Computed values

formula	system	functional	shortest Rh-Si distance (adsorbate Rh, surface Si) [Å]	shortest Rh-Rh bond length at the adsorbate/surface interface [Å]
atomic Rh adsorbed on Si-terminated MnP-type RhSi(011) (axes b < a < c) precovered with 2.5 Cl per nm²	1.58 nm² cell	rev-vdW-DF2	2.23	2.65